DFT results

Crystal & Space group & System & Theory & Remark & Result \\
\hline
C at the Σ5 (001) twist grain boundary in fcc Cu & - & interstitial, 1.56 solute atoms per nm² & LAK + Landauer transport & the same calculation in r2SCAN missed its lab check on pure metals' clean boundaries; the solute changed the boundary's structure; may not be converged & change in specific resistance relative to the clean grain boundary 0.095 fΩ m²; area-normalized resistance 0.251 fΩ m²; average reflection probability R 21.7 %; G/A (Landauer) 0.8648 ×10¹⁵ S/m² \\
C49 HfSi2 & Cmcm & - & PBEsol + Boltzmann transport & the same calculation in r2SCAN missed its lab check & ρph along the a axis at 373 K 17.6 μΩ-cm; b-axis phonon-limited resistivity at 373 K 44.1 μΩ-cm; electrical resistivity due to phonon scattering at 373 K, current along c 14.9 μΩ-cm; directionally averaged electron-phonon resistivity at 373 K 20.4 μΩ-cm \\
9R Li & R-3m & - & RPBE & not checked against measurements & SF, summed over both spins 31.1 Å⁻²; vF (Fermi-surface average) 8.40 ×10⁵ m/s; density of states at the Fermi level 0.515 states/(eV atom) \\
conversion of [RuO3(OH)(H2O)] to [RuO4]⁻ in water by H⁺ dissociation coupled with H2O elimination & - & - & PBE0-D3(BJ)/SMD//B3LYP-D4 with no outer waters and a literature proton hydration energy & the same calculation in ωB97M-V/SMD missed its lab check; the method's mean absolute error on like measurements is 4.1 log units & pKa (25 °C) -4.2 \\
Be-doped rock-salt MgO (1 Be replacing Mg in 16 formula units) & - & (001) epitaxial film at a biaxial misfit strain of 0%, R3m phase, pseudocubic axes chosen so that a ≤ b & PBEsol on r²SCAN+rVV10 geometries & this method missed its lab check & electronic contribution to the permittivity along a 3.18; ε∞ along b 3.18; high-frequency relative permittivity parallel to the c axis 3.18 \\
reaction [Cr(H2O)6]³⁺ + C6H5N3 ⇌ [Cr(C6H5N3)(H2O)5]³⁺ + H2O in aqueous solution & - & ligand, in any protonation state: benzotriazole & LC-ωPBE-D3(BJ)/SMD//B3LYP-D4 with no outer waters & the same calculation in ωB97M-V/SMD missed its lab check; the method's mean absolute error on like measurements is 8.8 log units & binding constant expressed as log10 K at 25 °C 2.7 \\
reaction Mo(N(CH3)2)4* → Mo(N(CH3)2)3* + N(CH3)2* on Si-terminated tetragonal MoSi2(112) precovered with 6.1 Cl per nm² & - & 1.65 nm² surface supercell & harmonic transition-state theory on rev-vdW-DF2 & this method missed its lab check on clean surfaces' barriers; the surface itself rearranges; the layer rearranges into a higher form than its reference, and a lower one may exist; the search may have missed a lower arrangement of the layer; may include a further rebuilding of the surface; any barrier to entering the layer is left out; may be too fast, as any rise to the separated fragments isn't counted & log10 of the unblocked reaction probability per gas-surface encounter at 300 °C (no blocking by the layer) -13.4 \\
CH2CCHCCH adsorbed on Al/Rh-terminated RhAl(110) & - & - & rev-vdW-DF2 & - & shortest adsorbate-to-substrate C–Rh bond distance 2.07 angstrom; shortest adsorbate-to-substrate C–Al bond distance 2.03 angstrom; max. C-H bond length (adsorbate) 1.10 angstrom; d_max(C-C) within the adsorbate 1.47 angstrom \\
amorphous SiO2 with 4.1 OH/nm² & - & bis(ethylcyclopentadienyl)ruthenium adsorbed on a full inhibitor layer of butyltrihydroxysilane (bound by Si(nBu)(OH)3 + H* → SiC4H11O2* + H2O; 2.8 per nm²), less one molecule per cell,, 1.45 nm² surface unit cell & r²SCAN+rVV10 & not checked against measurements; one patch of a glass that a learned potential made; the slab has a lower form & adsorption energy for molecular (undissociated) adsorption, negative if favourable -1.04 eV \\
Cl in place of one N atom in the top plane of the N-terminated ε-TaN(10-11) surface & - & Cl moves off-site on relaxation & RPBE on rescaled rev-vdW-DF2 geometries & the same calculation in rev-vdW-DF2 missed its lab check on pure metals; metastable, as the impurity lies lower away from the site & substitution energy (Cl taken from gaseous HCl minus ½ H2, N returned to gaseous NH3 minus 3/2 H2) 0.00 eV; solute segregation energy (zero at the corresponding site 4.8 Å deep, negative where this site is more stable) -5.77 eV \\
AlSb & F-43m & C_Al at the (111) intrinsic stacking fault, net charge +1, measured from its energy in the bulk on whichever side of the polar fault is lower in energy & PBEsol on rescaled r²SCAN geometries (VASP) & not checked against measurements; uncertain by about 0.005 eV from the potential step across the fault & relative energy of the site with local hexagonal stacking 0.5 Å from the fault midplane on the cation-face side 0.007 eV; site energy E_site in hexagonal (ABA) stacking at a distance of 3.1 Å from the central plane of the fault in the anion-face direction 0.043 eV; E_seg (cubic stacking, 4.0 Å from the fault midplane toward the cation face) -0.018 eV \\
Ru(0001)-(2×2) with 0.25 ML of O in hcp sites & - & surface O atom (bonded to 3 Ru, and to Zr of the adsorbate; 0.1 Å above the adsorbate-free surface's top heavy atom) beside intact adsorbed Zr(NMe2)4, surface coverage 0.99 nm⁻² & RPBE ΔSCF on r²SCAN+rVV10 geometries & its lab check passed, but had no case like this & O 1s core-level binding energy relative to EF (calibrated against one experimental peak) 530.46 eV \\